{"formula": "Sr5Sn3", "sg": "Fmmm, orthorhombic", "case": "neutral hydrogen in an interstitial position, Sn-rich case, periodic cell with 32 atoms", "xc": "MACE-MPA-0 (machine-learned potential)", "formation energy [eV]": -0.86}
{"formula": "(010)-oriented cadmium metastannate surface", "sg": "P21/m, monoclinic", "case": "slab thickness = 8.1 Å", "xc": "DFT (PBEsol)", "electron affinity [eV]": 5.16}
{"formula": "RhAsP", "sg": "P21, monoclinic", "xc": "hybrid DFT (HSE06)", "remark": "doubtful: it includes the strain energy of another functional's geometry", "formation energy [eV/atom]": -0.77}
{"formula": "BaCuSi", "sg": "P4/nmm", "case": "(100) surface, 8.3 Å film", "xc": "DFT (r2SCAN)", "surface energy [J/m2]": 0.73}
{"formula": "NbSi3C4", "sg": "Pm", "case": "N substituting for C (site 1 of 8), 1 in 16", "xc": "DFT (r2SCAN)", "density of states within about 0.4 eV of the Fermi level [states/eV per atom]": 0.214}
{"formula": "VPt2Pd", "sg": "P4/mmm", "case": "neutral N interstitial, 32-atom cell", "xc": "DFT (PBEsol)", "density of states within about 0.4 eV of the Fermi level [states/eV per atom]": 1.012, "spin polarisation near the Fermi level [%]": 50.16, "net spin moment of the cell [μB]": 8.549, "largest spin moment on one atom [μB]": 1.157}
{"formula": "CaYCu2Ge2", "sg": "P-3m1, trigonal", "xc": "HISS", "density of states within about 0.2 eV of the Fermi level [states/eV per atom]": 0.317}
{"formula": "(101)-oriented Nb5IrRh4 surface", "sg": "P4/mmm, tetragonal", "case": "slab thickness = 8.4 Å", "xc": "HISS", "computed band gap [eV]": 0.00}
{"formula": "MoPtNi2", "sg": "Pnma, orthorhombic", "case": "gold substitutional on platinum, 1-in-8 replacement", "xc": "DFT (PBEsol)", "substitution energy [eV]": 1.07}
{"formula": "(11-20)-oriented CaTlSbCl6 surface", "sg": "P312, trigonal", "case": "slab thickness = 14.0 Å", "xc": "DFT (r2SCAN)", "surface energy [J/m2]": 0.19}
{"formula": "MgCdIn4O8", "sg": "R3m, rhombohedral", "case": "neutral missing indium atom (4-fold site), 28-atom simulation cell, with respect to the elemental phases", "xc": "DFT (PBEsol)", "formation energy [eV]": 7.72}
{"formula": "(100)-oriented Zr2TaGe2 surface", "sg": "P4/mbm, tetragonal", "case": "slab thickness = 6.9 Å", "xc": "hybrid DFT (HSE06)", "computed band gap [eV]": 0.00}
{"formula": "Co3Ni", "sg": "I4/mmm, tetragonal", "xc": "SevenNet-l3i5 (machine-learned potential)", "remark": "without LO-TO splitting", "highest zone-center phonon [cm-1]": 266}
{"formula": "InAl5N4As2", "sg": "R3, rhombohedral", "case": "neutral missing arsenic atom (next to 4 Al), 48-atom simulation cell", "xc": "hybrid DFT (HSE06)", "computed widest gap near the Fermi level [eV]": 1.444, "computed gap between filled and empty levels [eV]": 0.000}
{"formula": "Mn2ZnGa", "sg": "Fm-3m, cubic", "case": "iron substitutional on manganese, 1-in-16 replacement", "xc": "PBEsol+DMFT", "largest lasting moment of a d shell in the paramagnet [μB]": 2.657, "largest instantaneous moment of a d shell [μB]": 3.018}
{"formula": "(10-10)-oriented Ag2V3S6Se surface", "sg": "P-62m, hexagonal", "case": "slab thickness = 4.7 Å", "xc": "DFT (PBEsol)", "surface energy [J/m2]": 1.17}